## gas-phase dissociative ionization e⁻ + InMe2(OiPr) → InMe2⁺ + OiPr + 2 e⁻
r²SCAN-D4//ωB97X-D3(BJ) results
remark: not checked against measurements
thermodynamic threshold energy at 0 K: 9.14 eV